Simulation summary

formula & space group & system & functional & remark & result \\
\hline
4H-SiC & - & Si-vacancy-assisted migration of Si-site Se, path: the lowest for long-range travel within one plane, charge +1 & hybrid DFT (HSE06) & not checked against measurements & migration barrier 6.56 eV \\
TiN & Fm$\bar{3}$m & Ni diffusion via vacancies, N-site substitutional–vacancy pair, vacancy also on the N site & DFT (r2SCAN) & not checked against measurements; activation energies built on it missed their lab check & migration barrier (in all three dimensions) 2.82 eV; top of the highest hop in which the guest moves (above the lowest guest-vacancy pair) 1.42 eV \\
Al adatom on the Al-terminated (100) surface of CsCl-type RuAl & - & ideal bulk truncation, energetically most favorable termination & DFT (PBEsol) & the same calculation in r2SCAN missed its lab check on pure metals' adatoms; uses lower magnetic states in which it wasn't relaxed & migration barrier 0.42 eV; activation energy of diffusion, formation plus migration (stoichiometric crystal at 300 °C) 2.45 eV \\
the Si adatom on Si-terminated C49 ZrSi2(021) & - & ideal cut & DFT (PBEsol) & the same calculation in r2SCAN missed its lab check on pure metals' adatoms; another, rearranged cut of this plane is lower; this ideal face wouldn't be stable in equilibrium & migration barrier (along [100]) 0.14 eV; migration barrier counted from the lowest metastable state on its path (along [100]) 0.14 eV \\
diffusion of the Co self-interstitial along the coincidence interface of B20 CoSi(001) with bcc Ta(110) & - & 6:15 interface supercell, azimuthal rotation 1°, misfit strain of 2.7% and -3.2% taken up by Ta & DFT (PBEsol) & the same calculation in r2SCAN missed its lab check; an idealized interface; a path might leave an antisite behind; not relaxed in its magnetic state; the interface was relaxed in a higher electronic state & migration barrier (along [100]) 2.76 eV; migration barrier (along [010]) 2.86 eV; migration barrier in the easiest direction minus the bulk's 1.47 eV; migration barrier in the easiest direction minus the bulk's, plus the segregation energy -3.09 eV \\
Ru$_2$Al$_3$ & I4/mmm & Ru–vacancy pair on the Al sublattice & DFT (r2SCAN) & this method missed its lab check on diffusion in compounds; its lowest form is Ru vacancy plus 2 × Ru on Al's site; a lower path may exist; uses lower magnetic states in which it wasn't relaxed & migration barrier (along c) 2.67 eV; activation energy of diffusion, formation plus migration (along c, stoichiometric crystal at 300 °C) 6.41 eV; saddle-point energy relative to the unreconstructed defect (along c) 2.43 eV \\
Pt2Si & I4/mmm & Pt-Si divacancy & DFT (r2SCAN) & this method missed its lab check on diffusion in compounds & migration barrier (in the basal plane) 1.02 eV; activation energy of diffusion, formation plus migration (in the basal plane, stoichiometric crystal at 300 °C) 3.34 eV; migration barrier counted from the lowest metastable state on its path (in the basal plane) 0.78 eV \\
the La adatom on Si-terminated ThSi2-type LaSi2(112) & - & ideal cut, lowest-energy termination & DFT (r2SCAN) & this method missed its lab check on pure metals' adatoms; uses lower magnetic states in which it wasn't relaxed; this ideal face wouldn't be stable in equilibrium & migration barrier (across [-110]) 1.12 eV; activation energy of diffusion, formation plus migration (across [-110], stoichiometric crystal at 300 °C) 4.21 eV \\
α-quartz SiO$_2$ & P3$_2$21 & Zn hopping between interstitial positions, path: the lowest for long-range travel along one line, charge 0 & hybrid DFT (HSE06) & not checked against measurements & migration barrier 0.08 eV \\
diffusion of the Cu self-interstitial along the metastable form of the Σ5 (310)[001] symmetric tilt grain boundary in θ-CuAl2 & - & - & RPBE & not checked against measurements; metastable, as the host can rebuild around the defect & migration barrier (along [001]) 0.12 eV \\
the Rh adatom on Al-terminated CsCl-type RhAl(100) & - & ideal cut, lowest-energy termination & RPBE & the same calculation in r2SCAN missed its lab check on pure metals' adatoms; uses lower magnetic states in which it wasn't relaxed; this ideal face wouldn't be stable in equilibrium & migration barrier 0.97 eV \\
diffusion of the pair of substitutional As and a vacancy on Si sites in bulk diamond-cubic Si & - & charge 0 & DD-PBE0 & not checked against measurements & migration barrier 1.11 eV \\